Computed values

We ran the Boltzmann equation for a metal (on r2SCAN's electron-phonon coupling, with PBEsol's spin-orbit correction) on TaNbZn$_4$Ga$_2$ (space group No. 123) (spin-orbit: if heavy) and found that its electron-phonon resistivity ρ$_e$-ph at T = 300 K is 7.33 micro-ohm cm, its electrical resistivity due to phonon scattering at 300 K in the direction of highest conductivity (r²SCAN plus any spin-orbit coupling correction) is 7.04 micro-ohm cm, its r2SCAN electrical resistivity anisotropy ratio (max/min, including any SOC correction) is 1.14, its r2SCAN electron mean free path at 300 K, including any spin-orbit correction is 24.4 nm, its τ$_{Drude}$ (300 K, r2SCAN, SOC-corrected where applicable) is 25.6 fs and its 300 K resistivity of 8-nm-wide square nanowires from r2SCAN, corrected for spin-orbit interaction where applicable is 28.0 micro-ohm cm.
We ran phonons alone in r2SCAN, at 300 K on MoGaAl$_4$ (space group No. 182) (spin-orbit: if heavy) and found that its electron-phonon resistivity ρ$_e$-ph at T = 300 K is 10.90 micro-ohm cm and its r2SCAN electron mean free path at 300 K, including any spin-orbit correction is 25.2 nm.
We ran phonons alone in PBEsol, with the spins held in order, at 300 K on FeNi$_5$ (space group No. 65) and found that its electron-phonon resistivity ρ$_e$-ph at T = 300 K is 2.00 micro-ohm cm and its phonon-limited electron mean free path at 300 K is 69.7 nm.
When ScMnRh2 (space group P4/mmm) is calculated with phonons alone in PBEsol, with the spins held in order, at 300 K, the electron-phonon resistivity ρ$_e$-ph at T = 300 K is 8.29 micro-ohm cm and the phonon-limited electron mean free path at 300 K is 34.1 nm.
When Zr3BSe2 (space group P63/mmc) (spin-orbit: if heavy) is calculated with phonons alone in r2SCAN, at 300 K, the electron-phonon resistivity ρ$_e$-ph at T = 300 K is 25.24 micro-ohm cm and the r2SCAN electron mean free path at 300 K, including any spin-orbit correction is 9.4 nm.
We ran phonons alone in PBEsol, with the spins held in order, at 300 K on FeCo$_4$Ni (space group No. 174) and found that its electron-phonon resistivity ρ$_e$-ph at T = 300 K is 3.93 micro-ohm cm and its phonon-limited electron mean free path at 300 K is 44.8 nm.
We ran phonons alone in r2SCAN, at 300 K on Sc$_3$TcC$_4$ (space group No. 71) (spin-orbit: if heavy) and found that its electron-phonon resistivity ρ$_e$-ph at T = 300 K is 45.39 micro-ohm cm and its r2SCAN electron mean free path at 300 K, including any spin-orbit correction is 7.3 nm.
When Li$_3$Pd$_4$Be$_{16}$Al (space group No. 215) (spin-orbit: if heavy) is calculated with phonons alone in r2SCAN, at 300 K, the electron-phonon resistivity ρ$_e$-ph at T = 300 K is 13.89 micro-ohm cm and the r2SCAN electron mean free path at 300 K, including any spin-orbit correction is 14.7 nm.